Calculated properties

crystal  symmetry  case  method  result
LiMgLa2Ru2Si4  C222, #21  (001)-plane biaxial strain: +3%, cell clamped out of plane  DFT-r2SCAN  density of states within about 0.2 eV of the Fermi energy 0.737 states/eV per atom; elastic strain energy 22.69 meV atom⁻¹; mean in-plane stress (negative in compression) 6.033 GPa
WIrCoCu  F-43m  at 2 GPa  DFT-PBEsol  a-axis lattice constant 5.917 Å; density 15.99 g/cm^3; mean nearest-neighbour distance 2.562 Å; minimum distance from Ir to its nearest neighbors 2.562 Å; longest Ir bond length in the first coordination shell 2.562 Å; ΔV/V_0 -0.691 %
Pd4Tl3  R-3  -  r²SCAN+SOC  density of states within about 0.4 eV of the Fermi energy 0.365 states/eV per atom
Cu2ZnCdGa2S6  P1, #1  -  DFT-r2SCAN  volume per atom 19.8 Å3/atom
Cu2ZnSiS3Te  P1, #1  -  DFT-PBEsol  density 4.725 g/cm^3; mean nearest-neighbour distance 2.263 Å; a-axis lattice constant 6.572 Å; b 6.626 Å; cell parameter along the c axis 7.619 Å
ordered Li3As0.5P0.5  P-6m2, #187  -  DFT-PBEsol  polycrystalline shear modulus in the Voigt-Reuss-Hill approximation 32.78 GPa; VRH Young's modulus 76.50 GPa; stiffness matrix element C11 95.65 GPa; stiffness matrix element C12 20.67 GPa; stiffness matrix element C13 2.99 GPa
GeSi8C  R3m  -3% uniaxial strain along [11-20]  SevenNet-l3i5 (machine-learned potential)  elastic strain energy 5.097 meV atom⁻¹; σ (uniaxial, tension positive) -2.821 GPa
La2PdAs2  P6_3/mmc, #194  -  WC  volume per atom 24.7 Å3/atom